DFT results

## PdCrBaAs<sub>2</sub> [I-4m2]
DFT (r2SCAN) results
log-log slope of magnetic moment versus volume: 0.68
inverse volume compressibility: 60.7 GPa